First-principles data

1. B1 Ga1 P2 (P-4m2): DFT (PBEsol) (remark: doubtful: the cell and its end members may not have kept one structure) energy of mixing from GaP and BP in the F-43m structure 217.9 meV/atom